Calculated properties

Q: What does r2SCAN+rVV10 give for the tetragonal CdGeAs2(110)/tetragonal AlInAs2(112) [zincblende (110)] heterojunction, lattice match 3 (remark: not checked against measurements)?
A: The valence-band offset (CdGeAs2 minus AlInAs2) is 0.21 eV and the conduction-band offset (CdGeAs2 minus AlInAs2) is -0.80 eV.

Task: estimate the r2SCAN+rVV10 result for the hexagonal BeO(10-10)/cubic Ir(100) interface (remark: this method missed its lab check).
Answer: film's out-of-plane static permittivity 6.70

Q: What does r2SCAN+rVV10 give for Fm-3m HfO2(110), distorted by relaxation, on Fm-3m Pt(110), which rearranged (remark: it rests on a soft mode; an idealized interface; this method failed its lab check)?
A: The inverse interfacial capacitance density including ionic relaxation is -0.5 m²/F and the ΔEOT (relaxed ions) is -0.2 Å.

Q: What does r²SCAN give for the Si/Ba2Ta2O7 interface (remark: a learned potential made the glass; this method failed its lab check)?
A: The density ρ of the insulating film is 6.062 g/cc and the electronic dielectric constant of the gate insulator is 3.246.

Task: estimate the r2SCAN+rVV10 result for the hexagonal La(0001)/cubic LaSn3(111) interface.
Answer: work of separation 1.77 J m⁻², shortest interfacial contact distance 3.18 Å and contact potential difference Φ(La) − Φ(LaSn3) -0.36 eV

Q: What does HSE06+SOC give for the Al0.9375In0.0625N/Ga0.5625Al0.4375N heterojunction, coherently strained to (0001)-oriented GaN?
A: The conduction-band offset (Ga0.5625Al0.4375N minus Al0.9375In0.0625N) is -0.448 eV, the calculated band gap E_g of Al0.9375In0.0625N is 4.718 eV and the calculated band gap E_g of Ga0.5625Al0.4375N is 4.003 eV.

Q: What does r2SCAN+rVV10 with HSE06 band edges give for the trigonal PtS2(0001)/InSe(0001) (P-6m2) heterojunction?
A: The valence-band offset (PtS2 minus InSe) is -0.22 eV and the conduction-band offset (PtS2 minus InSe) is -0.12 eV.

Q: What does r2SCAN+rVV10 with HSE06 band edges give for monoclinic TaAs2(20-1) on an orthorhombic Sr2Sn(001) substrate (remark: this method failed a lab check: a barrier's change between two metals on one substrate)?
A: The electron injection barrier is 0.61 eV and the hole injection barrier is -0.08 eV.